{"compound": "Y2ScAlO6", "space_group": "C2/m", "method": "HSE06+BSE", "index of refraction n at a wavelength of 589 nm accounting for electron-hole attraction": 2.083}
{"compound": "Ba4TiSn2RuO12", "space_group": "R-3m", "method": "MACE-MPA-0+D3(BJ) (machine-learned potential)", "remark": "without LO-TO splitting", "highest Γ-point phonon frequency [cm-1]": 770}
{"compound": "intermetallic IrCu2Ni", "space_group": "I4/mmm", "method": "PBEsol+DMFT", "long-time d-shell moment in the paramagnet (maximum over sites) [μ_B]": 0.285, "largest equal-time local magnetic moment of any d shell [μ_B]": 1.030, "ratio of the quasiparticle effective mass to the band mass": 1.352}
{"compound": "Ga8In4AsPSb10", "space_group": "Cm", "method": "PET-OMAD-S (machine-learned potential)", "Voigt–Reuss–Hill shear modulus [GPa]": 23.13, "E_Hill [GPa]": 59.55, "Poisson's ratio (Voigt–Reuss–Hill average)": 0.287, "empirically estimated Vickers hardness [GPa]": 3.493, "longitudinal wave speed cL in a polycrystal [km s⁻¹]": 3.742, "transverse elastic wave velocity in the polycrystal [km s⁻¹]": 2.044}
{"compound": "trisodium antimonate", "space_group": "I-43m", "method": "PBEsol+D3(BJ)", "ΔHf [eV/atom]": -1.58, "observed": "Na3SbO4 (phase not stated): formation enthalpy = -352 kcal/mol (298 K)"}
{"compound": "CuHS", "space_group": "Aem2", "method": "r2SCAN+D3(BJ)", "hole effective mass mh* harmonically averaged over directions [m0]": 0.583}
{"compound": "Ta2MnCuPt12", "space_group": "I4/mmm", "system": "+0.5% biaxial strain in the (001) plane", "method": "r²SCAN", "electronic density of states near the Fermi level (within about 0.4 eV) [states/eV per atom]": 0.574, "electron spin polarization in an energy window around EF [%]": 4.95, "maximum atom-resolved spin moment [μ_B]": 4.157}
{"compound": "In2B3NSb4", "space_group": "R3m", "method": "SOGGA", "ΔHf [eV/atom]": 0.47}
{"compound": "PbMn2SeTe2", "space_group": "P3m1", "method": "GGA-PBEsol", "remark": "not the ground state", "electronic density of states near the Fermi level (within about 0.2 eV) [states/eV per atom]": 0.456, "electron spin polarization in an energy window around EF [%]": -52.41, "maximum atom-resolved spin moment [μ_B]": 4.274}
{"compound": "C6H3Cl3", "space_group": "C2/c", "system": "at p = 2 GPa", "method": "HSEsol", "computed bandgap [eV]": 4.35}
{"compound": "ordered Ta0.25Nb0.75N", "space_group": "Cm", "method": "MACE-MPA-0 (machine-learned potential)", "bulk elastic modulus [GPa]": 351}
{"compound": "strontium lithium zinc antimonide Sr3Li2Zn2Sb4", "space_group": "P-3m1", "method": "HSE", "computed bandgap [eV]": 0.00}
{"compound": "AgGe2P3", "space_group": "Imm2", "method": "HSE", "ΔHf [eV/atom]": -0.01}
{"compound": "CsZnCoH6", "space_group": "P312", "system": "at 3 GPa", "method": "r²SCAN", "electron band mass [m0]": 0.85}
{"compound": "intermetallic Mn5In", "space_group": "Cmmm", "method": "GGA-PBEsol", "ΔHf [eV/atom]": 0.14}
{"compound": "intermetallic Ta4NiCu3Al4", "space_group": "Amm2", "system": "at p = 10 GPa", "method": "r²SCAN", "a-axis length [Å]": 7.893, "b [Å]": 4.945, "lattice constant c [Å]": 8.353, "theoretical density [g/cm3]": 11.01, "mean nearest-neighbor separation [Å]": 2.506, "Ni-site bond length averaged over the 12 nearest neighbours [Å]": 2.623}
{"compound": "In3PAsSb", "space_group": "Pm", "system": "uniaxial [100] strain of -3.6%", "method": "HSE", "computed bandgap [eV]": 0.27}
{"compound": "Ti2Si5C7", "space_group": "R3m", "method": "r²SCAN", "a-axis length [Å]": 3.141, "lattice constant c [Å]": 54.61, "theoretical density [g/cm3]": 3.418, "mean nearest-neighbor separation [Å]": 1.907, "d_min(Ti–first shell) [Å]": 1.973, "first-shell Ti bond distance (max.) [Å]": 2.082}
{"compound": "ordered Cd0.75Zn0.25S0.75Te0.25", "space_group": "P3m1", "system": "uniaxial [11-20] strain of +1%", "method": "r²SCAN", "E_strain [meV atom⁻¹]": 0.317, "tension-positive uniaxial stress [GPa]": 0.479}
{"compound": "intermetallic Pt5Au", "space_group": "Cmmm", "method": "LAK", "electronic density of states near the Fermi level (within about 0.2 eV) [states/eV per atom]": 1.248}
{"compound": "SnCdSSe", "space_group": "Pm", "method": "rev-vdW-DF2", "ΔHf [eV/atom]": -0.52}
{"compound": "ordered AlZrTe0.5Se0.5", "space_group": "P4mm", "system": "ε_biax = +1% in the (110) plane", "method": "r²SCAN", "atomic volume [Å^3/atom]": 22.1}
{"compound": "GaSF", "space_group": "P3m1", "system": "at p = 2 GPa", "method": "rVV10", "hole effective mass mh* harmonically averaged over directions [m0]": 1.649}
{"compound": "Si4CSn3", "space_group": "R3m", "method": "TPSS", "electronic density of states near the Fermi level (within about 0.2 eV) [states/eV per atom]": 0.162}